First-principles data

With RPBE//r2SCAN+rVV10, we obtain for the reaction Ga(CH3)2* → GaCH3* + CH3* (decomposition of an adsorbed fragment; the group's CH3 moves to a surface Ge atom that is three or more bonds from its site, and its Ga atom bonds to a surface Ge atom that is bonded to its site) at neighbouring atoms of two dimers in one row (Ge-Ga(CH3)2 and Ge-CH3) on otherwise clean germanium (001)-(2×1) surface (2.56 nm² slab cell) (remark: r2SCAN+rVV10 missed its lab check on barriers; a lower path may exist; the surface rearranged as it relaxed) an activation energy barrier (Ea) of 0.71 eV and an Ea,rev of 0.92 eV. With r2SCAN+rVV10, we obtain for the etch step (*O)SiF3 + F(g) → *O• + SiF4(g) (F• breaking the last Si-O back bond, from the Si side; once the site has reacted with 2 HF) on amorphous SiO2 with 4.1 F per nm² (at a site where one Si atom starts bonded to F at 1.56, F at 1.57, F at 1.57, O at 1.60 Å, 1.45 nm² cell) (remark: this method missed its lab check on barriers; no saddle was found; one patch of a glass that a learned potential made; one site of one small amorphous model; semilocal DFT tends to lower or remove radicals' barriers; the surface is metastable, as it has a lower form) an activation barrier from the start of the path of 0.00 eV and an overall activation energy with desorption included, taken as the largest climb from any state to a later one of 0.51 eV. Calculations on the reaction Si-H* + Ni(iPr-amd)2 → Si-Ni(iPr-amd)* + HiPr-amd (ligand exchange on a hydrogen-ended surface; iPr-amd = N,N'-diisopropylacetamidinato) on silicon (100)-(2×1) surface, dimer dangling bonds each saturated by one H (1.18 nm² slab cell) with r2SCAN+rVV10 (remark: not checked against measurements; a lower path may exist; a spin crossing wasn't calculated; crowded by its periodic images) yield an Ea from the adsorbed state of 0.77 eV, an ETS relative to separated reactants of -0.30 eV and a reverse activation barrier measured from the adsorbed final state of 1.00 eV. Calculations on the etch step (*N)Si(OH)3 + H2O(g) → *NH + Si(OH)4(g) (H2O breaking the last Si-N back bond; once the site has reacted with 2 H2O; the site also has a dative bond to *NH2) on β-Si3N4(10-10) (NH2: 4.5 nm⁻², NH: 4.5 nm⁻²) (periodic slab with a lateral area of 1.32 nm²) with rev-vdW-DF2//r2SCAN+rVV10 (remark: r2SCAN+rVV10 missed its lab check on barriers; a barrierless path may exist; a higher saddle may lie on the way; a lower path may exist) yield an Ea (from the adsorbed state) of 1.15 eV, a TS energy relative to isolated reactants of 0.44 eV, an E(TS) − E(adsorbed products) of 1.98 eV and an effective barrier (largest energy rise from an earlier to a later state along the pathway, including desorption) of 1.36 eV. With RPBE//r2SCAN+rVV10, we obtain for the reaction O-H* + CoCp(CO)2 → O-Co(CO)2* + CpH (first ligand exchange) on hydroxylated α-Al2O3(0001) with 15.3 bridging OH/nm² (1.37 nm² slab cell) (remark: r2SCAN+rVV10 missed its lab check on barriers) an Ea from the adsorbed state of 2.96 eV, an ETS relative to separated reactants of 3.20 eV and a reverse activation barrier measured from the adsorbed final state of 0.02 eV.